Computed values

Crystal & Case & Method & Remark & Nuclear quadrupole coupling constant C_Q of ⁶⁷Zn [MHz] \\
\hline
InGaZnO4 quenched into the amorphous state at 3 K ps⁻¹ & Zn atom (bonded to 4 O; 3.28 Å from the defect) at interstitial H (charge +1; as a hydroxyl; nearest metals Ga at 2.3 Å, Ga at 2.6 Å, In at 2.8 Å, In at 3.1 Å and In at 3.1 Å) & LAK on r²SCAN geometries & such values missed their lab check; a learned potential made the glass & 30.2 \\